First-principles data

HSE06 predicts that an Ir_Si center in zinc-blende SiGe (an ordered alloy, charge 0, spin 1/2, about C3v symmetry, nucleus: Si with 4 Ge at 2.39 to 2.40 Å, 4.03 Å from the atom with the most spin, mean of 3 alike) (remark: the isotropic part lacks core polarization) has an A_iso(²⁹Si) of -45.3 MHz and a ²⁹Si anisotropic HFCC A_aniso (A∥ = A_iso + 2A_aniso) of -5.49 MHz.
DD-PBE0 on HSE06 geometries gives a Ru_Si center in 3C-SiC (3C polytype, charge +1, spin 1/2, about D2d symmetry, nucleus: Ru with 4 C at 1.96 Å, part of the defect and with the most spin) (remark: transition-metal guests' couplings missed their lab check; the orbital term is left out, and may be large) an isotropic hyperfine coupling constant a_iso for ruthenium-101 of 42.3 MHz and a b(¹⁰¹Ru) [A∥ = a + 2b] of -28.2 MHz.
r2SCAN+rVV10 gives an O atom (in CH2O2; bonded to C, and to Si of the surface) of reacted HCOOH (inserted into a surface Si-Si bond) on Si(100)-(2×1), with one F on each dimer atom (coverage 0.85 per nm²) (remark: other products may be lower) a bond length d(O-C) of 1.42 angstrom, an oxygen–silicon bond distance to the surface of 1.64 angstrom and a height above the topmost non-hydrogen atom of the adsorbate-free surface of -0.4 angstrom.
rev-vdW-DF2 gives SiH3 adsorbed on Si-terminated tetragonal MoSi2(112) precovered with 3.6 (Cp) per nm² (1.65 nm² cell) (remark: the layer rearranges into a higher form than its reference, and a lower one may exist; the search may have missed a lower arrangement of the layer) a shortest adsorbate-surface Si-Si bond length of 2.46 angstrom, a smallest bond length between Si of the adsorbate and Mo of the surface of 2.50 angstrom, a smallest bond length between H of the adsorbate and Si of the surface of 1.67 angstrom and a longest Si-H bond length in the adsorbate of 1.74 angstrom.
r2SCAN predicts that a Zn atom (bonded to 4 O; 3.89 Å from the defect) at an O vacancy (charge +2; the missing O was bonded to 1 In and 2 Ga; nearest metals Ga at 2.6 Å, In at 2.6 Å, Ga at 2.8 Å, Ga at 3.0 Å and Ga at 3.2 Å) in amorphous In-Ga-Zn oxide (In:Ga:Zn = 1:4:1) (remark: not checked against measurements; a learned potential made the glass; without the cell's charged background, about 0.2 eV higher per unit of positive charge; with the core hole its sign may differ) has a Zn 1s BE shift (initial state only) vs. mean Zn BE of the defect-free film of 0.36 eV and an initial-state Zn 1s core-level binding energy shift relative to the same atom in the defect-free structure of 0.18 eV.
HSE06 on r2SCAN geometries predicts that an O atom (bonded to 4 In; 2.99 Å from the defect) at an O vacancy (charge +2; the missing O was bonded to 2 In and 1 Ga; nearest metals Ga at 2.1 Å, In at 2.4 Å, In at 2.4 Å, In at 3.5 Å and Ga at 3.7 Å) in amorphous indium gallium zinc oxide with an atomic ratio of In:Ga:Zn = 3:2:1 (remark: such values missed their lab check; a learned potential made the glass) has a ¹⁷O quadrupole coupling C_Q (eQV_zz/h) of -1.64 MHz.
r2SCAN gives Ti on Mg's site next to interstitial H in MgO [Fm-3m] (charge -1, C3v symmetry, local vibrational mode: the 2nd highest of 2, 2-fold degenerate) a proportion of the vibrational mode's kinetic energy localised on the hydrogen of the defect of 0.97.
PBEsol predicts that v_Se–N_Se in 2H-WSe2 (2H polytype, at the measured lattice, charge -1, C1 symmetry, local vibrational mode: the highest of 4) (remark: the ground state's spin is unsure) has a harmonic frequency ω of 598 cm^-1.
r2SCAN with a full core hole predicts that an O atom (neighbours Ga at 1.82 Å (which has 4 O), Ga at 1.89 Å (5 O), Ga at 1.97 Å (6 O)) in a-InGaO (In:Ga = 1:5) (quenched structure 7, no defects, broadening of 1 eV, energy axis shifted so the ZnO peak matches experiment) (remark: not checked against measurements; a learned potential made the glass) has an O K-edge σ_abs at peak 1 of 4 of 0.89 Mb, a peak absorption cross section at the oxygen K edge (2nd peak out of 4) of 0.89 Mb, a photoabsorption cross-section σ at the 3rd of 4 O K-edge peaks of 0.85 Mb and an O K-edge XAS peak cross-section (peak 4 of 4) of 0.41 Mb.
r2SCAN-D4/SMD//B3LYP-D4 gives the wet-etch reaction in which HF in water breaks the Si-Si bond of silicon modeled as a SiH2(SiH3)-SiH3 cluster (4 more waters included explicitly, 1 mol dm⁻³ etchant, proceeds directly with no adduct) (remark: this method missed its lab check; the change with temperature is unreliable) a log10 of the pseudo-first-order Eyring rate constant per bond in s⁻¹ at 80 °C and 1 mol/L etchant of -4.2.
binary-encounter-Bethe (BEB) theory on G0W0 levels//ωB97X-D3(BJ) gives gaseous Co(SiH3)(CO)4 (name: tetracarbonyl(silyl)cobalt) (remark: not checked against measurements) an electron-impact ionisation rate coefficient for Maxwellian electrons at kT = 2 eV of 3.9e-16 m³/s, an electron-impact ionisation rate coefficient for Maxwellian electrons at kT = 3 eV of 3e-15 m³/s, an electron-impact ionisation rate coefficient for Maxwellian electrons at kT = 5 eV of 2e-14 m³/s and an electron-impact ionisation rate coefficient for Maxwellian electrons at kT = 10 eV of 1.1e-13 m³/s.
DD-r2SCAN predicts that a Mg_Zr center in baddeleyite (ZrO2) (spin magnetic moments of 1 and 0 μB in charge states +1 and 0, respectively) (remark: the same atoms are lower as another defect; the host also self-traps holes; from an extrapolated curve; such barriers missed their lab check, and real ones can be far lower) has an E_b,p (classical, CC diagram, q = 0 before capture) of 0.00 eV and a Marcus activation energy for hole capture by the defect in charge state 0 of 0.01 eV.
CCSD(T)//ωB97X-D3(BJ) predicts that the gas-phase dissociation GeMe2(CF3) → GeMe2 + CF3 (remark: not checked against measurements; a structure keeps a stray imaginary mode) has a bond cleavage energy at 0 K of 2.15 eV.
DD-PBE0 on HSE06 geometries predicts that Ti_Hf–La_Zr in HfZrO4 [#7] (polar orthorhombic phase, Hf and Zr in alternate (001) planes, charge -2, spin 1/2, about C1 symmetry, nucleus: La with 8 O at 2.21 to 2.83 Å, part of the defect, 3.58 Å from the atom with the most spin) (remark: hardly checked against measurements for such a metal; the isotropic part lacks core polarization) has a ¹³⁹La isotropic hyperfine coupling constant of -2.95 MHz and an anisotropic ¹³⁹La hyperfine coupling constant b (A∥ = a + 2b) of 0.27 MHz.
DD-RSH-CAM gives Nb on Al's site in InAl7N8 [Cm] (an ordered alloy, on the 4b site with 4 N neighbours at a mean 1.90 Å) (remark: a charge may not be stable) a minimum stable charge state of -1 e.
BEEF-vdW on rev-vdW-DF2 geometries gives an ordered monolayer of the amine C4H11N (R-NH2 → RNH2*, R = butyl) on unpassivated (110) face of rutile-structured SnO2 (remark: not checked against measurements; sensitive to the slab's thickness; a small difference, which magnifies errors; at one density or more, not every molecule is bonded to the surface) a differential reaction energy per molecule from 3.11 to 4.66 molecules/nm² (negative = favorable) of -0.7 eV.
rev-vdW-DF2//r2SCAN+rVV10 predicts that the removal of one surface atom as AgO(g) on bare Ag(111) following oxygen adsorption, 13.9 × 10¹⁴ cm⁻² O added (in-plane supercell area: 0.86 nm2) (remark: not checked against measurements; a rebuilt layer, which a real surface needn't reach; an upper bound) has an energy required for removal at the least strongly held site found, any ligands being taken from the surface of 4.48 eV.
r2SCAN gives H_i–Zr_Y in C-type Y2O3 (charge 0, on the Y site with 6 O at 2.28 Å, atom: O with 1 Zr at 2.15 Å and 3 Y at 2.30 to 2.39 Å, 2.1 Å from the defect) an O Bader charge q (ground state) of -1.44 e and a change in O Bader charge relative to the perfect crystal of 0.03 e.
DD-PBE0 on HSE06 geometries predicts that a N_i center in cubic In2O3 (charge +2, spin 1/2, about C1 symmetry, nucleus: O with 1 N at 1.34 Å and 2 In at 2.27 to 2.32 Å, 1.34 Å from the atom with the most spin) has an isotropic ¹⁷O HFCC of -16.8 MHz, an anisotropic part b of the ¹⁷O hyperfine interaction (A∥ = a_iso + 2b) of -28.1 MHz, a ¹⁷O quadrupolar coupling constant C_Q of -11.3 MHz and a net spin within the atom's Voronoi cell of 0.154 electrons.
PBEsol predicts that the band of the symmetric Al-O stretch of O bonded to three Al (mixed with the motion of the slab's own bonds; one mode per cell) at the reacting site after the step MoO2Cl2 → MoOCl2* + O* on adsorbate-free Al(111) (slab model with a cell area of 1.1 nm²) (remark: such values missed their lab check in r2SCAN+rVV10; the product may have lower forms) has a harmonic frequency ω of 485 cm^-1.
optB86b-vdW predicts that AbbA BccB AbbA BaaB-stacked 4-layer GaSe (stacking order: bottom → top, anions: uppercase) (remark: not checked against measurements) has a vacuum-aligned VBM (upper-side vacuum) of -5.390 eV and a conduction band minimum relative to the top vacuum level of -4.279 eV.
ωB97M-V/SMD//B3LYP-D4 gives the aqueous oxidation of the Si-B bond of SiH2(OH)-BH3⁻ (a cluster model of boron-doped silicon) by H2O2 with HCl (+3 explicit H2O, [preassociated etchant] = 1 M, one-step oxidation) (remark: this method missed its lab check; another of the molecules may react from a side branch more easily; a lower path may exist) a free energy of activation ΔG_act (25 °C, max. rise from reactants or any prior minimum, even off-path) of 118.3 kJ mol⁻¹ and a log₁₀(k_TST/s⁻¹) per bond (25 °C, [preassociated etchant] = 1 M) of -7.9.
HSE06 gives a S_i center in cubic InP [#216] (at the lowest point of the migration energy curve) (remark: the same calculation in r2SCAN missed its lab check) a relaxation volume ΔV_rel of the 0 charge state of 21.9 Å3.
PBE0-D3(BJ) on r2SCAN+rVV10 geometries gives the reaction Si-O + H2S → Si-SH + H-O of one molecule with one Si-O bond in amorphous HfSiO4 (lowest found in a search over such bonds) (remark: barely checked against measurements; a learned potential made the glass; probably about 0.2 eV too low, to judge by coupled cluster on molecules; the search is unsure in glasses with a metal; the molecule may have easier ways to react; the attacked bond doesn't fully break; a higher saddle may lie on the way) a TS energy (relative to the isolated molecule and bare glass) of 0.18 eV.
harmonic transition-state theory on RPBE//rev-vdW-DF2 gives MoO2Cl2* → MoO2Cl* + Cl* on Mo-precovered, Si-terminated Mo3Si(110) (17.7 Mo/nm²) (periodic surface cell of 1.35 square nanometres) (remark: may be too fast, as any rise to the separated fragments isn't counted) a log10 of the fraction of gas-phase collisions with the surface that lead to reaction at 300 °C of 0.0.
r2SCAN+rVV10 predicts that the band of the Ir-F stretch of F bonded to Ir and Mo (2 modes per cell) at the reacting site after the step MoF6 → MoF5* + F* on bare Ir(111) (1.0 nm² cell) (remark: the product may have lower forms) has a d_avg of the bonds involved in the stretching mode of 2.105 angstrom and a Cartesian interatomic force constant along the bond of 6.1 eV/Å².
LAK on r2SCAN geometries gives an In atom (bonded to 6 O; 3.52 Å from the defect) at an O vacancy with one H 2.5 Å away (charge -1; as H on metal; the missing O was bonded to 3 In; the metals nearest to the vacant site are In at 1.6 Å, In at 1.9 Å, In at 2.2 Å, Ga at 3.2 Å and In at 3.5 Å) in a-InGaO (In:Ga = 1:1) (remark: such values missed their lab check, which had only other elements; a learned potential made the glass; metals trap two of the electrons, and in HSE06 such forms are almost never as stable as charge +1) a ¹¹⁵In quadrupolar coupling constant C_Q of -372 MHz.
r2SCAN predicts that Br-doped In2O3 (Ia-3, 4.8×10²⁰ cm⁻³, 1.04% of O sites substituted) (periodic neutral impurities, r2SCAN lattice of the undoped host) (remark: not checked against measurements) has a (E_F − E_CBM)_SOC − (E_F − E_CBM)_noSOC for the rigid-band pristine host with the same number of electrons of -0.001 eV.
r2SCAN gives an In atom (with a share of the trapped electrons; neighbours O at 2.07, 2.22 and 2.33 Å; nearest metal In at 3.06 Å; 4.11 Å from the defect) at interstitial H (charge -1; as a hydroxyl; nearest metals In at 2.3 Å, In at 2.4 Å, In at 2.7 Å, In at 2.9 Å and In at 2.9 Å) in a-InGaO (In:Ga = 3:1) (remark: a learned potential made the glass; metals trap two of the electrons, and in HSE06 such forms are almost never as stable as charge +1) an excess s-electron population in the atomic sphere over that of the same atom in the absence of the defect of 0.15.
r2SCAN+rVV10 predicts that a shorted capacitor of tetragonal (P42/nmc) Hf0.5Zr0.5O2 (100) between RuAl(110) electrodes (8 cation planes thick, ordered alloy, clamped to the polar phase's lattice, pseudocubic indices, fourfold axis in the plane along the polar phase's long axis, CsCl-type RuAl strained to fit the film, abrupt single-domain model, at the wider of its two interfaces) (remark: not checked against measurements) has a number of contacts from film Hf to electrode Ru, normalized by interface area of 6.3 per nm², a shortest Hf(film)–Ru(electrode) distance of 2.72 angstrom, an interatomic distance averaged over Hf(film)···Ru(electrode) contacts of 3.16 angstrom, a number of contacts from film Zr to electrode Ru, normalized by interface area of 7.6 per nm², a shortest Zr(film)–Ru(electrode) distance of 2.73 angstrom and an interatomic distance averaged over Zr(film)···Ru(electrode) contacts of 3.15 angstrom.
HSE06-D3(BJ)//r2SCAN+rVV10 predicts that the ligand transfer F* + ZrCl4 → Cl* + ZrFCl3, which hands Cl to a top Zn atom (originally bonded to 4 F and 1 O) on fluorinated wurtzite ZnO(10-10), with 11.9 F per nm² (1.34 nm² cell) (remark: not checked against measurements; the surface is metastable, as it has a lower form) has an energy of reaction between the separated reactants and the separated products of -0.82 eV, a reaction energy from the separated reactants to the adsorbed products, before desorption of -2.36 eV and an E_des(product) of 1.53 eV.
PBEsol on HSE06 geometries predicts that P_Si–B_Si in sinoite (Si2N2O) (charge +1, spin 1/2, about C1 symmetry, nucleus: Si with 1 O at 1.61 Å and 3 N at 1.70 to 1.82 Å, 1.82 Å from the atom with the most spin) (remark: not fully relaxed; the isotropic part lacks core polarization) has an A_iso(²⁹Si) of 15.3 MHz and a ²⁹Si anisotropic HFCC A_aniso (A∥ = A_iso + 2A_aniso) of 0.23 MHz.